rubidium titanium chloride (Rb3TiCl6) in R-3
functional: DFT (PBEsol)
incompressibility: 16 GPa